Calculated properties

| Crystal | Symmetry | Case | Theory | Remark | Result |
|---|---|---|---|---|---|
| α-Al2O3 | R-3c | La on Al's site next to Zn on Al's site, charge 0, spin 1/2, about C1 symmetry, nucleus: Zn with 4 O at 1.88 to 2.06 Å, part of the defect, 2.43 Å from the atom with the most spin | PBEsol on HSE06 geometries | - | eQV_zz/h (⁶⁷Zn) 25.1 MHz; spin density integrated over the atom's Voronoi cell 0.011 electrons |
| unmodified tungsten (110) | - | ordered monolayer of the alcohol C10H5F17O (R-OH → RO* + ½ H2, R = 1H,1H,2H,2H-perfluorodecyl), 3.54 molecules/nm², 1 per cell | r²SCAN+rVV10 on rev-vdW-DF2 geometries | not checked against measurements | per-molecule reaction energy ΔEr (from the uncoated surface and gaseous reactant, ΔEr < 0 favorable) -2.48 eV; bare-substrate work function 5.02 eV |
| WSe2 (tungsten(IV) selenide) | P63/mmc | 2H polytype, pure shear stress on the (0001) plane in the [2-1-10] direction | r²SCAN+rVV10 | - | min. W-Se distance at max. stress (neighbors defined at zero strain) 2.53 Å; length of the longest original W–Se bond at the stress maximum 2.53 Å |
| HfZrO4 | Pc | Mg on Hf's site next to W on Hf's site, polar orthorhombic phase, Hf and Zr in alternate (001) planes, charge 0, atom: O with 1 W at 1.79 Å, 1 Zr at 2.33 Å and 1 Mg at 2.44 Å, 1.8 Å from the defect | DFT (r2SCAN) | - | net Bader charge on O in the ground state -1.08 e; shift in the QTAIM atomic charge of O from its value in the defect-free crystal 0.24 e |
| amorphous gallium tin zinc oxide with Ga:Sn:Zn = 1:2:4 | - | - | DFT (r2SCAN) | a learned potential made the glass; not checked against measurements | 3-fold coordinated Zn fraction 1 %; 4-fold coordinated Zn fraction 71 %; 5-fold coordinated Zn fraction 27 %; 6-fold coordinated Zn fraction 1 % |
| the first transition state in the aqueous oxidation of the Al-Sb bond of AlCl2(H2O)-SbH2 (a cluster model of AlSb) by H2O2 | - | 3 further explicit waters, etchant at 1 mol/L, multistep oxidation; at this point: Al-O forms | ωB97M-V/SMD//B3LYP-D4 | - | Al-Sb WBO (bond to leaving group) 0.91; IAO charge on the central Al atom 0.87 e; IAO charge on the leaving Sb -0.02 e; Al-O Wiberg bond order (forming bond) 0.15 |
| non-crystalline Ga-Zn oxide of metal composition Ga:Zn = 1:2 | - | O atom (bonded to 1 Ga and 3 Zn; 2.89 Å from the defect) at an O vacancy holding two H (charge +2; as one H on metal and a hydroxyl; the missing O was bonded to 4 Zn; nearest metals Zn at 1.8 Å, Zn at 1.9 Å, Zn at 2.1 Å, Zn at 2.4 Å and Zn at 3.4 Å) | DFT (r2SCAN) | such values missed their lab check; a learned potential made the glass | oxygen-17 quadrupolar coupling C_Q 3.69 MHz; electric field gradient asymmetry parameter 0.33 |
| bare (10-10) face of GaN | - | surface N atom (bonded to 3 Ga, and to Si of the adsorbate; 0.2 Å above the adsorbate-free surface's top heavy atom) beside reacted SiHCl3 (split into Cl2HSi (on Ga and N) and Cl (on Ga)), θ = 1.01 nm⁻² | r²SCAN ΔSCF on r²SCAN+rVV10 geometries | its lab check passed, but had no case like this; other products may be lower | N 1s BE (vs. E_vac of the adsorbate-free surface, one-point calibration to experiment) 402.69 eV; N 1s core-level shift with respect to the substrate line 0.90 eV; initial-state contribution to the N 1s core-level shift relative to the substrate peak 0.57 eV; screening component of the substrate-referenced nitrogen 1s binding-energy shift 0.33 eV |
| monoclinic hafnium(IV) oxide | - | interstitial iron, net magnetization 4 μB (q = +2), 3 μB (q = +1) | DFT (r2SCAN) | the spin is unsure; a lower electronic state was found; such energies were too low in their lab check | vertical emission energy for radiative capture of an electron by the defect in charge state +2 1.18 eV; vertical optical transition energy for electron ionization at q = +1 2.91 eV |
| Cl2 adsorbed on fluorinated bixbyite Y2O3(111), with 3.1 bridging F per nm² | - | coverage 0.52 per nm², intact | r²SCAN+rVV10 | partly dissociated, with a bond stretched by over 18%; at best metastable, as a reacted form is lower in r2SCAN+rVV10 | minimum Cl-Y distance between adsorbate Cl and surface Y 2.73 Å; minimum Cl-O distance between adsorbate Cl and surface O 1.98 Å; largest Δd(Cl-Cl) on adsorption 0.384 Å |
| hydroxylated hexagonal La2O3(0001), with 10.0 OH per nm² | - | Br atom (bonded to 2 La of the surface; accepting 2 H bonds from O) of reacted HBr (split into Br (on La) and H (on O)), coverage 0.83 per nm² | HSE06 ΔSCF on r²SCAN+rVV10 geometries | not checked against measurements; one of several forms of this termination; the surface is metastable, as it has a lower form; other products may be lower; a little less sure, as it converged slowly | chemical shift ΔEb of the bromine 3d5/2 binding energy relative to bromine bonded to hydrogen in HBr vapour -5.23 eV |
| bixbyite In2O3 | Ia-3 | C on O's site next to F on O's site, charge 0, spin 1/2, about C1 symmetry, nucleus: In with 5 O at 2.15 to 2.33 Å and 1 C at 2.21 Å, 2.21 Å from the atom with the most spin | PBEsol on HSE06 geometries | this charge is never the stable one | ¹¹⁵In nuclear quadrupole coupling constant -144 MHz; spin density integrated over the atom's Voronoi cell 0.015 electrons |
| reaction Ni(iPr-amd)2* → Ni(iPr-amd)* + iPr-amd* on Al/Ni-terminated NiAl(110) precovered with 3.0 C2H5 per nm² | - | 1.64 nm² cell, iPr-amd: N,N'-diisopropylacetamidinate | optB88-vdW//rev-vdW-DF2 | the same calculation in rev-vdW-DF2 missed its lab check on clean surfaces' barriers; the surface itself rearranges; the clean surface was searched harder than the layer; DFT didn't follow the whole path; it binds differently on the clean surface | ΔΔE_TS (covered − clean, each vs. gas phase) 0.60 eV |
| Ga at the As site near the interface of pseudomorphic In0.5Ga0.5As on an InP(001) substrate | - | z = 1.0 Å into In0.5Ga0.5As, with z = 0 at interface 1, site surrounded by 1 Ga and 3 In nearest neighbours | HISS | one site in one model; one charge is only metastable; the same calculation in HSE06 missed its lab check | (-1/-2) charge transition level above the VBM of In0.5Ga0.5As 1.02 eV |
| 4H-carborundum | - | rhodium-on-silicon substitution, 4H polytype, charge 0, spin 1/2, on the hexagonal site of Si, about Cs symmetry, nucleus: Si with 4 C at 1.87 to 1.89 Å, 3.12 Å from the atom with the most spin, mean of 2 alike | hybrid DFT (HSE06) | the isotropic part lacks core polarization | isotropic hyperfine constant a(²⁹Si) -20.8 MHz; A_dip(²⁹Si) (A∥ = A_iso + 2A_dip) -1.50 MHz |
| N6 Ta5 | P63/mcm | chromium-on-tantalum substitution, energetically preferred site among the inequivalent ones | PBEsol on r²SCAN geometries | not checked against measurements | Cr impurity formation energy, referenced to bulk Cr and bulk Ta 1.07 eV |